Calculated properties

formula & symmetry & case & method & remark & result \\
\hline
Ag2GaBS4 & I-4 & conduction-band electrons & HSE06+SOC & - & Seebeck coefficient at 900 K (doping 1e+18 per cm³) -451 μV/K; Seebeck coefficient at 900 K (doping 1e+19 per cm³) -258 μV/K; Seebeck coefficient at 900 K (doping 1e+20 per cm³) -104 μV/K \\
KSc2F7 & Cmmm & mobile holes (h⁺) & r2SCAN+SOC & The holes are so heavy that they may hop rather than move in bands, which the calculation assumes & Seebeck coefficient at 900 K (doping 1e+18 per cm³) 924 μV/K; Seebeck coefficient at 900 K (doping 1e+19 per cm³) 726 μV/K; Seebeck coefficient at 900 K (doping 1e+20 per cm³) 527 μV/K; Seebeck coefficient at 900 K (doping 1e+21 per cm³) 328 μV/K \\
TeO2 & Fdd2 & holes & r2SCAN+SOC & - & Seebeck coefficient at 900 K (doping 1e+18 per cm³) 831 μV/K; Seebeck coefficient at 900 K (doping 1e+19 per cm³) 632 μV/K; Seebeck coefficient at 900 K (doping 1e+20 per cm³) 434 μV/K; Seebeck coefficient at 900 K (doping 1e+21 per cm³) 236 μV/K \\
Bi2Ti2O7 & C2/m & mobile holes (h⁺) & HSE06+SOC & - & Seebeck coefficient at 900 K (doping 1e+18 per cm³) 735 μV/K; Seebeck coefficient at 900 K (doping 1e+19 per cm³) 536 μV/K; Seebeck coefficient at 900 K (doping 1e+20 per cm³) 339 μV/K; Seebeck coefficient at 900 K (doping 1e+21 per cm³) 151 μV/K \\